{"formula": "CdI2", "case": "two-dimensional crystal", "xc": "HSE06 hybrid DFT", "electron affinity χ [eV]": 3.84}
{"formula": "InSbTe3", "case": "sheet, +2% biaxial strain in its plane", "xc": "GGA-PBEsol", "remark": "doubtful", "electron affinity χ [eV]": 4.66}
{"formula": "W3S4Se2", "case": "two-dimensional crystal, biaxial in-plane strain ε = +1.2%", "xc": "HSE06@PBE", "remark": "doubtful", "electron affinity χ [eV]": 3.39}
{"formula": "CaCl2", "case": "sheet, -1.2% biaxial strain in its plane", "xc": "revPBE+D3(BJ)", "electron affinity χ [eV]": 2.38}
{"formula": "Ge2SSe", "case": "two-dimensional crystal", "xc": "GGA-PBE", "electron affinity χ [eV]": 3.34}
{"formula": "GaTe", "case": "two-dimensional crystal", "xc": "DFT-LDA", "electron affinity χ [eV]": 3.96}
{"formula": "Sn3Ge5S4Se4", "case": "two-dimensional crystal, biaxial in-plane strain ε = +3%", "xc": "GGA-PBEsol", "remark": "doubtful", "electron affinity χ [eV]": 4.00}
{"formula": "HfTiSe4", "case": "two-dimensional crystal, uniaxial strain of +4% parallel to the shortest primitive vector, no Poisson relaxation", "xc": "GGA-PBE", "electron affinity χ [eV]": 5.31}
{"formula": "Bi2Sb4Se3Te6", "case": "two-dimensional crystal", "xc": "r2SCAN meta-GGA", "electron affinity χ [eV]": 4.40}
{"formula": "Mo4S6TeSe", "case": "sheet, +3% biaxial strain in its plane", "xc": "HSE06 hybrid DFT", "remark": "doubtful", "electron affinity χ [eV]": 4.69}
{"formula": "As2Sb2S3Te3", "case": "two-dimensional crystal", "xc": "GGA-PBEsol", "electron affinity χ [eV]": 4.57}
{"formula": "Pb2SSe", "case": "two-dimensional crystal, uniaxially strained in-plane by +2%, normal to a shortest lattice vector, remaining dimensions unchanged", "xc": "GGA-PBE", "remark": "doubtful", "electron affinity χ [eV]": 3.02}
{"formula": "MgCdCl4", "case": "two-dimensional crystal", "xc": "r2SCAN meta-GGA", "electron affinity χ [eV]": 3.26}
{"formula": "BSb", "case": "two-dimensional crystal, biaxial in-plane strain ε = +3.6%", "xc": "GGA-PBE", "electron affinity χ [eV]": 4.26}
{"formula": "BiSbSeTe2", "case": "two-dimensional crystal", "xc": "GGA-PBE", "remark": "doubtful", "electron affinity χ [eV]": 4.57}
{"formula": "MgSnS2", "case": "two-dimensional crystal, uniaxial strain of +4% parallel to the shortest primitive vector, no Poisson relaxation", "xc": "r2SCAN meta-GGA", "remark": "doubtful", "electron affinity χ [eV]": 4.60}
{"formula": "GaN", "case": "two-dimensional crystal", "xc": "HSE06@PBE", "electron affinity χ [eV]": 2.63}
{"formula": "GaS", "case": "two-dimensional crystal, same cell size and shape as GaSe", "xc": "r2SCAN+D3(BJ)", "electron affinity χ [eV]": 4.29}
{"formula": "BiSbSe2Te", "case": "two-dimensional crystal, uniaxial strain of +1% parallel to the shortest primitive vector", "xc": "RPBE", "electron affinity χ [eV]": 4.35}
{"formula": "WMoSe4", "case": "two-dimensional crystal", "xc": "r2SCAN meta-GGA", "electron affinity χ [eV]": 3.87}
{"formula": "Ga6TeSe2S3", "case": "two-dimensional crystal, uniaxial strain of -0.8% parallel to the shortest primitive vector", "xc": "optB88-vdW", "remark": "doubtful", "electron affinity χ [eV]": 4.04}
{"formula": "CaH4ZnO4", "case": "two-dimensional crystal, biaxial in-plane strain ε = -0.5%", "xc": "WC", "electron affinity χ [eV]": 1.42}
{"formula": "PbSnO2", "case": "two-dimensional crystal, uniaxial strain of -1.5% parallel to the shortest primitive vector", "xc": "r2SCAN meta-GGA", "remark": "doubtful", "electron affinity χ [eV]": 3.11}
{"formula": "LiAlCl4", "case": "two-dimensional crystal", "xc": "HSE06 hybrid DFT", "electron affinity χ [eV]": 2.62}